First-principles data

DFT (r2SCAN) run on Y₂MnB₁₀ (#55) finished: E_f = -0.51 eV/atom
DFT (r2SCAN) run on InGeSbO₆ (#102) finished: bulk modulus K = 213 GPa
r²SCAN+rVV10 run on C₇H₄Ag₂O₆S (#2) finished: shear modulus = 9.8 GPa, modulus of elasticity in tension = 27.0 GPa, ν = 0.38, D_calc = 3.30 g/cc, bulk modulus −V(∂P/∂V) = 28.8 GPa, elastic anisotropy index Aᵁ = 11
r²SCAN + spin-orbit coupling run on NbMn₃B₂ (#191) finished: magnetic anisotropy constant K = 1.07 MJ/m³, E_MCA = 0.14 meV per magnetic atom, magnetocrystalline anisotropy field μ₀H_A = 2.6 T, magnetic hardness parameter κ = 1.12, upper limit of the energy product = 214 kJ/m³, net spin magnetization = 1.04 T